Simulation summary

Task: estimate the DFT (LDA) result for the (0 0 1) face of silver(I) nitrate (P21212, no. 18) (15.3 Å thick).
Answer: ionization potential (IP) 6.74 eV